We ran r2SCAN on the (110) surface of tetragonal Fe<sub>5</sub>Co<sub>4</sub>Pd [P4/m, tetragonal] (film thickness 9.0 Å) and found that its surface energy σ is 2.7 J m-2.

We ran HSE06 on the (11-20) surface of MgBe2Zn2S5 [R3m] (7.3 Å film) and found that its surface energy σ is 0.4 J m-2.

We ran MACE-MPA-0 (machine-learned potential) on the (100) surface of monoclinic Ta<sub>4</sub>WC<sub>5</sub> [C2/m, monoclinic] (film thickness 9.0 Å) and found that its surface energy σ is 2.9 J m-2.

We ran PET-OMat-S (machine-learned potential) on the (100) surface of Fe4Co5 [I4/mmm] (8.4 Å film) and found that its surface energy σ is 2.6 J m-2.

We ran r2SCAN on the (100) surface of Zr2PdGe2 [P4/mbm] (9.9 Å film) and found that its surface energy σ is 1.9 J m-2.

We ran PBEsol on the (010) surface of orthorhombic Ba<sub>2</sub>IrO<sub>3</sub> [Immm, orthorhombic] (film thickness 6.0 Å) and found that its surface energy σ is 1.2 J m-2.

We ran r2SCAN on the (110) surface of tetragonal Au<sub>3</sub>InSb<sub>2</sub> [I4/mmm, tetragonal] (film thickness 11.2 Å) and found that its surface energy σ is 0.5 J m-2.

We ran HSE06 on the (10-10) surface of rhombohedral PbSnPo<sub>2</sub> [R-3m, rhombohedral] (film thickness 8.0 Å) and found that its surface energy σ is 0.3 J m-2.

We ran PBEsol on the (001) surface of orthorhombic MoCoGe [Pnma, orthorhombic] (film thickness 3.5 Å) and found that its surface energy σ is 2.2 J m-2.

We ran LDA on the (100) surface of tetragonal Ca<sub>4</sub>ZnO<sub>5</sub> [I4, tetragonal] (film thickness 11.0 Å) (remark: doubtful: it includes the strain energy of another functional's geometry) and found that its surface energy σ is 1.1 J m-2.

When the (010) surface of AuAg4Al [Cmmm] (6.3 Å film) is calculated with MS0 (remark: doubtful: it includes the strain energy of another functional's geometry), the surface energy σ is 1.1 J m-2.

When the (001) surface of tetragonal Sr<sub>2</sub>TcO<sub>4</sub> [I4/mmm, tetragonal] (film thickness 19.2 Å) is calculated with SevenNet-l3i5 (machine-learned potential), the surface energy σ is 0.6 J m-2.

We ran SevenNet-l3i5 (machine-learned potential) on the (0001) surface of rhombohedral Au<sub>6</sub>CuSn<sub>12</sub> [R-3, rhombohedral] (film thickness 7.6 Å) and found that its surface energy σ is 0.3 J m-2.

We ran HSE06 on the (100) surface of Ca2MgAsSb [Cmc21] (4.4 Å film) and found that its surface energy σ is 0.7 J m-2.

When the (110) surface of MgLa2Al [P4/mmm] (10.7 Å film) is calculated with PET-MAD-S 1.6 (machine-learned potential), the surface energy σ is 0.8 J m-2.

When the (100) surface of tetragonal ScZn<sub>2</sub>Ga<sub>2</sub> [I4/mmm, tetragonal] (film thickness 7.8 Å) is calculated with HSE06 (remark: doubtful: it includes the strain energy of another functional's geometry), the surface energy σ is 1.3 J m-2.

When the (110) surface of tetragonal YSc<sub>2</sub>In<sub>2</sub>N<sub>5</sub> [I4/mmm, tetragonal] (film thickness 4.6 Å) is calculated with PET-OMAD-S (machine-learned potential), the surface energy σ is 1.0 J m-2.

We ran BEEF-vdW on the (010) surface of monoclinic Sr<sub>3</sub>In<sub>4</sub>Ge<sub>2</sub> [C2/m, monoclinic] (film thickness 4.6 Å) (remark: doubtful: it includes the strain energy of another functional's geometry) and found that its surface energy σ is 0.6 J m-2.

We ran r2SCAN on the (001) surface of orthorhombic KLiO [Cmce, orthorhombic] (film thickness 9.6 Å) and found that its surface energy σ is 0.9 J m-2.

When the (10-10) surface of rhombohedral MgHf<sub>2</sub>Pt<sub>4</sub>Zn [R-3m, rhombohedral] (film thickness 6.5 Å) is calculated with LDA (remark: doubtful: it includes the strain energy of another functional's geometry), the surface energy σ is 1.9 J m-2.

When the (001) surface of NiCu [I41/amd] (15.7 Å film) is calculated with r2SCAN (remark: doubtful), the surface energy σ is 2.1 J m-2.

When the (11-20) surface of rhombohedral In<sub>2</sub>Al<sub>3</sub>P<sub>5</sub> [R3m, rhombohedral] (film thickness 6.0 Å) is calculated with PBEsol, the surface energy σ is 0.9 J m-2.

When the (001) surface of perovskite YScO<sub>3</sub> (film thickness 10.8 Å) is calculated with HSE06, the surface energy σ is 1.5 J m-2.

When the (100) surface of monoclinic Sc<sub>2</sub>Pd<sub>3</sub>Au<sub>4</sub> [C2/m, monoclinic] (film thickness 8.6 Å) is calculated with r2SCAN, the surface energy σ is 1.6 J m-2.